Calculated properties

According to r²SCAN, the Br(i) defect in tetragonal Al3Ti in I4/mmm (most stable site, Br takes a site of Al and pushes that atom out, Br next to 6 Al and 3 Ti, host Al displaced off the lattice sites, Br taken from HBr with release of H2) (remark: not checked against measurements) has a solution energy without ZPE correction of 5.19 eV and an E_sol (with ZPE) of 5.19 eV.
At the RPBE//rev-vdW-DF2 level, the elementary step CH3OH* → CH2OH* + H* on CH2CHCHCH2-covered Ru(0001) with 2.0 preadsorbed CH2CHCHCH2 per nm² (1.02 nm² cell) (remark: it binds differently on the clean surface) shows a transition-state energy relative to that on the clean surface, both referenced to the gas phase of 0.30 eV.
According to r²SCAN with half a core hole, an O atom (neighbours Zn at 1.95 Å (which has 4 O), Zn at 2.04 Å (4 O), In at 2.13 Å (6 O), In at 2.32 Å (6 O)) in amorphous InGaZnO_x (In/Ga/Zn molar ratio 4/2/3) (defect-free, quenched sample 5, 1 eV broadening, energy scale calibrated to ZnO's measured peak) (remark: such values missed their lab check; a learned potential made the glass) has an O K-edge onset energy (σ = 0.25 Mb) of 531.81 eV, a normalized first moment of the O K-edge XAS spectrum over 528–548 eV of 538.54 eV, a X-ray absorption peak energy Ep (O K edge, 1st of 3 peaks) of 533.4 eV, an O K-edge XAS peak position (peak 2 of 3) of 535.4 eV and an O K-edge XANES peak position (peak 3 of 3) of 540.3 eV.
According to HSE06 ΔSCF on r²SCAN+rVV10 geometries, an N atom (bonded to 2 C and Hf, and to Si of the surface) of intact adsorbed HfCp(NMe2)3 on Si(100)-(2×1), with one F on each dimer atom (coverage 0.85 per nm²) (remark: its lab check passed, but had no case like this; partly dissociated, with a bond stretched by over 18%; at best metastable, as a reacted form is lower) has a N 1s binding energy (referenced to the vacuum level of the adsorbate-free surface, calibrated to one measured line) of 405.04 eV.
At the TASK level, an O vacancy near an interface of the Al2O3/SiO2/Si(001) stack (1.4 Å into the amorphous SiO2 from interface 4, the lower (001) face of Si against SiO2, at a site bonded to 2 Si) (remark: one site in one model; the same calculation in HSE06 missed its lab check) shows an effective correlation energy U_eff at charge state 0 of 3.06 eV.
At the r²SCAN level, zb-Al0.75Sc0.25N:Ca,Si with Ca on 2.08% and Si on 2.08% of cation sites (stress-free, one quasi-random Al34Sc12SiCaN48 cell) (remark: not checked against measurements) shows a ΔE vs. wurtzite (B4) of 108.0 meV per formula unit.
At the RPBE level, a single adatom of Cu on Al(111) with one quarter of its top-layer sites taken by Co (remark: the same calculation in r2SCAN+rVV10 missed its lab check on metal adatoms; the adatom is partly embedded, or the surface buckles under it; the clean slab's structure differs between functionals; the added element's arrangement is assumed) shows an adatom binding energy relative to the free atom (negative = bound) of -3.911 eV.
At the PBEsol on rescaled r²SCAN geometries level, the bound Br–vacancy pair, with the vacancy on the N site, in hexagonal NTa in P-62m (Br next to 5 Ta and 6 N, including the vacancy's formation, Br taken from Br2 gas, removed N referred to the pure element) (remark: not checked against measurements) shows a solution energy without ZPE correction of 8.81 eV and a dissolution energy with r2SCAN zero-point correction of 8.85 eV.
According to r²SCAN-D4//ωB97X-D3(BJ), the gas-phase oxidative addition RuCl2(CO)2 + H2O → RuH(OH)Cl2(CO)2 (remark: the same calculation in ωB97M-V missed its lab check on transition metals' reaction enthalpies) has a ΔH_rxn at 298 K of 78.0 kJ/mol.
At the r²SCAN with half a core hole level, an O atom (neighbours In at 2.16 Å (which has 5 O), In at 2.21 Å (5 O), In at 2.32 Å (5 O), Zn at 2.48 Å (5 O); 1.65 Å from the defect) at an O vacancy (charge +2; the missing O was bonded to 3 In and 1 Zn; nearest metals In at 2.0 Å, Zn at 2.3 Å, In at 2.4 Å, In at 2.7 Å and In at 3.5 Å) in amorphous In-Zn-O with In:Zn = 1:3 (1 eV broadening, energy scale calibrated to ZnO's measured peak) (remark: such values missed their lab check; a learned potential made the glass; includes a lasting rearrangement of the glass) shows an O K-edge onset energy (σ = 0.25 Mb) of 530.69 eV, a normalized first moment of the O K-edge XAS spectrum over 528–548 eV of 537.48 eV, a X-ray absorption peak energy Ep (O K edge, 1st of 3 peaks) of 532.2 eV, an O K-edge XAS peak position (peak 2 of 3) of 534.8 eV and an O K-edge XANES peak position (peak 3 of 3) of 537.9 eV.
At the HSE06-D3(BJ)//r²SCAN+rVV10 level, the etch step (*Ge)(*Si)SiCl2 + Cl2(g) → (*Ge)SiCl3 + *SiCl (Cl2 breaking the Si-Si back bond; once the site has reacted with 1 Cl2) on Si0.5Ge0.5(100)-(2×1) with one Cl per dimer atom (1.22 nm² cell) (remark: not checked against measurements; includes the strain of a crowded layer; one random arrangement of the alloy) shows a reactant adsorption energy before reaction (negative means binding) of -0.20 eV and a reaction energy referenced to the separated reactants of -2.71 eV.
At the RPBE//rev-vdW-DF2 level, the reaction MoCp(CO)2* → Mo(CO)2* + (Cp)* on Mo(110) precovered with 11.4 O per nm² (1.75 nm² cell) (remark: the layer has a lower arrangement that the search missed; the barrier may be far too high, as the path may not begin at the reactant's lowest pose; the surface itself rearranges; the layer rearranges into a higher form than its reference, and a lower one may exist; the saddle is mainly another motion than the bond's breaking) shows a barrier height from the adsorbed reactant to the transition state of 3.01 eV.